DFT results

r2SCAN gives a neutral As-on-Cu antisite (4-fold site) in La2Cu3AuAs4 (space group P-4m2) (40 atoms per supercell, pure elements as reference) a formation energy of 1.80 eV.
HSEsol predicts that Y2InN (space group Cmcm) has a density of states N(E) averaged over approximately E_F ± 0.2 eV of 0.591 states/eV per atom.
PBEsol predicts that a neutral Zn vacancy in Zn4SSe3 (space group P-43m) (32-atom cell) (remark: doubtful: the moment doesn't fit the electron count, so bands are partly filled on this k-mesh) has a net magnetic moment of the simulation cell (spin only) of 0.888 Bohr magnetons and a maximum local spin moment of 0.098 Bohr magnetons.
LDA gives VBr2I (space group Cmcm) a density of states N(E) averaged over approximately E_F ± 0.4 eV of 0.675 states/eV per atom, a spin polarization around the Fermi energy of 83.84 % and a maximum local spin moment of 2.036 Bohr magnetons.
r2SCAN gives Zr substituting for V in BaMgAg2V2O8 (space group P-3) (25% Zr) a cell length c of 7.236 Å, an avg. dopant–NN distance (4 neighbors) of 1.966 Å and a per-atom volume change ΔV/V_0 of 2.444 %.
PBEsol predicts that KYIn2Cl6 (space group R3) has a cell parameter a of 7.650 Å and a cell length c of 18.98 Å.
HISS+SOC gives the (100) surface of K2NaSbO4 (space group I-4) (15.3 Å film) a computed minimum direct energy gap of 5.087 eV.
HSE06 predicts that the (101) facet of V2Sn (space group I4/mmm) (6.1 Å slab) has an electron work function of 3.54 eV.
MS0 predicts that Bi substituting for Sn (site 3 of 7) in Sn7Ge3Si4 (space group Cm) (1 in 21) has a density of states N(E) averaged over approximately E_F ± 0.4 eV of 0.195 states/eV per atom.
r2SCAN gives the (010) facet of ZrNiGe (space group Pnma) (5.8 Å slab) a mean nearest-neighbour distance of 2.466 Å, a film thickness measured between the outermost atomic centers of 4.226 Å and a separation of the closest pair of atoms of 2.335 Å.
PBEsol gives a substitutional Ga impurity at the In site (next to 2 In, 6 La and 4 Rh) in La2Rh2In3 (space group C2/m) (8.33% Ga substitution) a density of states N(E) averaged over approximately E_F ± 0.4 eV of 0.638 states/eV per atom.
PBEsol gives Ca4Pt2Pd (space group R-3m) an incompressibility of 58 GPa.
PET-MAD-S 1.6 (machine-learned potential) predicts that Pb4Bi2IBr (space group P2/m) has a formation energy referenced to the R-3m phases of Pb2BiI and Pb2BiBr of 4.925 meV per atom.
PBEsol gives the (001) surface of PtAu (space group P4/nmm) (8.1 Å film) an electron work function of 5.35 eV.
PET-OMat-S (machine-learned potential) predicts that RuPdGa2 (space group Fm-3m) (remark: without LO-TO splitting) has an ω_max(Γ) of 184 cm-1.
vdW-DF-C09 predicts that Mg4In3 (space group P63/m) (remark: doubtful: it includes the strain energy of another functional's geometry) has a ΔH_f of -0.08 eV per atom.
PBEsol predicts that KMnVF6 (space group P312) has a cell volume per atom of 15.9 Å³/atom.
MACE-MPA-0 (machine-learned potential) gives Ti16Cu2Ag9 (space group C2/m) (two solute atoms near each other) an E_int of the pair (< 0 for attraction) of -0.216 eV.
HSE06 gives the (100) facet of YCuO3 (space group Pnma) (9.3 Å slab) a computed bandgap energy of 1.71 eV.
PET-OMAD-S (machine-learned potential) predicts that Pd3AuSn6 (space group R-3m) has a cell volume per atom of 21.7 Å³/atom.
rVV10 gives a substitutional Mg impurity at the Si site in CuSiO3 (space group Pmma) (1 of 8 replaced) (remark: not the ground state) a computed E_LUMO − E_HOMO of 0.096 eV.
PBEsol predicts that a substitutional S impurity at the O site (5-fold site) in orthorhombic perovskite SrSnO3 (space group Pnma) (8.33% S substitution) has a cell parameter a of 5.883 Å, a b-axis length of 8.140 Å, a cell length c of 5.865 Å, an avg. dopant–NN distance (2 neighbors) of 2.394 Å and a per-atom volume change ΔV/V_0 of 6.066 %.
MACE-MPA-0 (machine-learned potential) predicts that Rh2NiGe (space group Fm-3m) (remark: without LO-TO splitting) has an ω_max(Γ) of 180 cm-1.
AM05 gives CsRbCdNiF6 (space group F-43m) (remark: not the ground state) a maximum local spin moment of 1.631 Bohr magnetons.